Calculated properties

SnSi7 [P3m1]; PBEsol; enthalpy of formation 0.09 eV atom⁻¹